Simulation summary

With r²SCAN (VASP, free layers: 2, layers: 4), we obtain for O/Pt(111) at +5% strain an Ead of O at 1/4 ML coverage of -1.72 eV, a ΔE_ads(O, 1/4 → 1/2 ML) of -1.25 eV, an oxygen adsorption energy for the coverage step from 1/2 to 1 ML of -0.234 eV and a Φ(1/4 ML) − Φ(clean) of 0.16 eV. With PET-MAD (a learned potential), we obtain for O/Zr(0001) at +6.5% strain an Ead of O at 1/4 ML coverage of -7.37 eV, a ΔE_ads(O, 1/4 → 1/2 ML) of -6.95 eV, an oxygen adsorption energy for the coverage step from 1/2 to 1 ML of -6.51 eV and a surface-normal vibrational wavenumber of O at 1/4 ML of 444 cm⁻¹.